3C-GaP, cadmium replacing gallium adjacent to a missing phosphorus atom, charge +1, spin 1/2, about Cs symmetry, nucleus: P with 4 Ga at 2.36 to 2.37 Å, 5.8 Å from the atom with the most spin, mean of 2 alike
functional: r2SCAN on HSE06 geometries
remark: this charge is never the stable one; the isotropic part lacks core polarization
³¹P isotropic hyperfine interaction a_iso: 15.5 MHz
³¹P anisotropic hyperfine coupling constant b (A∥ = a + 2b): 1.87 MHz